Calculated properties

Compound & Case & Method & Remark & Result \\
\hline
dissociation of adsorbed N2H4 into adsorbed NH2NH and H on NH-precovered Rh(111) (4.0 NH per nm²) & lateral cell area: 1.01 nm² & harmonic transition-state theory on optB88-vdW//rev-vdW-DF2 & the same calculation in rev-vdW-DF2 missed its lab check on clean surfaces' barriers; any barrier to entering the layer is left out & common logarithm of the reaction probability per surface collision from the gas phase at 300 °C, layer blocking not included -0.5 \\
the reaction HBr* → Br* + H* on Si-terminated C54-TiSi2(111) precovered with 18.4 Si per nm² & 1.36 nm² cell & harmonic transition-state theory on optB88-vdW//rev-vdW-DF2 & the same calculation in rev-vdW-DF2 missed its lab check on clean surfaces' barriers; the surface itself rearranges; the layer rearranges into a lower form than its reference; the layer is metastable; a lower path, on which other bonds change too, may exist & log10 of the probability of reaction per surface impingement from the gas at 300 °C 0.0 \\